Calculated properties

## a free-standing (100) film of 6 cation layers cut from antipolar orthorhombic (Pbca) ZrO2, indexed on a 10.1 × 5.3 × 5.1 Å cell, with 1 H2O taken up on each face per 27 Å² cell
HSE06 on r2SCAN+rVV10 geometries results
remark: the same calculation in r2SCAN+rVV10 missed its lab check; the bare film is only metastable
energy of adsorption on the initially bare film, per H2O (negative when energetically favoured): -1.659 eV

## unsupported 8-cation-layer HfO2 (101) slab cleaved from the centrosymmetric orthorhombic Pbcn phase, indexed on a 4.9 × 5.7 × 5.2 Å cell, with 3 H2O taken up on each face per 41 Å² cell
PBEsol on r2SCAN+rVV10 geometries results
remark: the same calculation in r2SCAN+rVV10 missed its lab check; the bare film is only metastable
energy of adsorption on the initially bare film, per H2O (negative when energetically favoured): -1.475 eV

## freestanding (011)-oriented Hf0.5Zr0.5O2 thin film 8 cation layers thick, cut from the ferroelectric orthorhombic Pca2_1 phase, polar axis c, Hf and Zr in alternate planes, with 1 × (F⁻ added on the positive face and H⁺ added on the negative face) per 37 Å² cell
PBEsol on r2SCAN+rVV10 geometries results
remark: not checked against measurements; the bare film is only metastable
ΔE_rxn per pair of charges added to the faces (clean-slab reference, HF consumed, exothermic if negative): -3.206 eV